PBE gives the (10-10) facet of rubidium graphite (P6/mmm) (17.2 Å thick) a mean nearest-neighbor separation of 1.615 Å, a geometric slab thickness excluding atomic radii of 18.21 Å and a shortest interatomic distance of 1.430 Å.
PBE+D3(BJ) gives In2SeS (P-6m2) an elastic stiffness constant C13 of 14.99 GPa, an elastic stiffness constant C33 of 37.06 GPa and an elastic stiffness constant C44 of 11.16 GPa.
GW (G0W0@PBE) gives B4PN3 (P-43m) a computed E_g of 2.9 eV.
r2SCAN gives the (010) facet of Nb2W3 intermetallic (Fmmm) (4.5 Å thick) (remark: doubtful: it includes the strain energy of another functional's geometry) a surface energy σ of 3.0 J/m^2.